Simulation summary

orthorhombic Ag3BS4 (No. 31) by DFT-r2SCAN => spectral width of the indefinite-permittivity range 0.00 eV, average imaginary part of the interband relative permittivity (800–2500 nm) 12
rhombohedral ScMg3Cu8 (No. 160) by DFT-r2SCAN => average Bader charge of Sc 1.52 e, average Bader charge of Mg 1.55 e, average Bader charge of Cu -0.77 e
hexagonal NbAlB4 (No. 191) by DFT-r2SCAN => ρλ figure of merit along the worst transport axis 24.6 ×10⁻¹⁶ Ω m²
K2Ca2Ge2O7 (P-31m) by DFT-r2SCAN => calculated Eg (direct) 4.64 eV
Hf4NiZn3 (P4/mmm) by DFT-r2SCAN => V/N 17.2 A^3/atom
monoclinic NaVWO6 (No. 8) by DFT-r2SCAN => average Bader volume of Na 8.5 Å³, average Bader volume of V 6.9 Å³, average Bader volume of W 9.3 Å³, average Bader volume of O 15.2 Å³
tetragonal SrLa2Pd2 (No. 127) by DFT-r2SCAN => electric field gradient (EFG) Vzz at strontium nuclei 2.98 ×10²¹ V/m², Sr-site field-gradient asymmetry parameter 0.00, magnitude of CQ(Sr) 22.0 MHz, highest Sr NQR frequency 3.66 MHz, electric field gradient (EFG) Vzz at lanthanum nuclei 8.64 ×10²¹ V/m², La-site field-gradient asymmetry parameter 0.23
La4HfAs5 (I4) by r2SCAN+rVV10 => As 4p orbital occupancy per atom 3.8, As 4p-band center vs. EF (occupied states) -2.58 eV